{"formula": "S2O3Cl4", "sg": "P-1", "xc": "r²SCAN+D4", "density ρ [g/cm3]": 2.26, "signed distance to the hull of all other phases (positive above) [meV atom⁻¹]": 67}
{"formula": "Tl2HgTiSe4", "sg": "No. 121", "xc": "evGW0", "theoretical E_gap [eV]": 1.7}
{"formula": "KSrPt2P2", "sg": "No. 187", "xc": "r2SCAN", "E_f [eV/atom]": -0.9}
{"formula": "RbNaSe", "sg": "No. 62", "xc": "PBE", "density ρ [g/cm3]": 3.34, "signed distance to the hull of all other phases (positive above) [meV atom⁻¹]": 14, "E_coh [eV/atom]": 2.58}